Calculations on La$_{2}$CuFeO$_{6}$ [R-3] with HSE06 with independent particles yield an ε$_{∞}$ (HSE06-IPA) of 6.73 and an absorption coefficient α at λ = 193 nm from the HSE06 band structure of 38.54 per μm.